{"formula": "Cl substituting for Co at the coincidence interface of B20 CoSi(001) with bcc Ta(110)", "case": "areal solute density 1/1.15 nm⁻², commensurate 6:15 surface cells, θ = 1°, ε(Ta) = 2.7%, -3.2%", "xc": "r2SCAN meta-GGA", "remark": "not checked against measurements; an idealized interface, with no sites tried inside the Ta; r2SCAN probably overstates its magnetism; the host has moments that may be an artifact; the interface was relaxed in a higher electronic state; the solute relaxes over 1 Å off that site", "energy change on moving the solute from a substitutional site in bulk CoSi to the most stable segregation site [eV]": -4.24}
{"formula": "P substituting for Si at the coincidence interface of B20 CoSi(001) with N-terminated TiN(111)", "case": "substituting for Si 0.8 Å from the interface plane, one solute atom per 1.15 nm², matched at 6:15 surface cells, rotated by 0°, TiN strained by 1.5% and -2.4%", "xc": "r2SCAN meta-GGA", "remark": "not checked against measurements; an idealized interface, with no sites tried inside the TiN; r2SCAN probably overstates its magnetism; may not be fully relaxed; the host has moments that may be an artifact; the interface was relaxed in a higher electronic state", "impurity segregation energy with respect to a substitutional lattice site in bulk CoSi (negative if bound) [eV]": -0.32}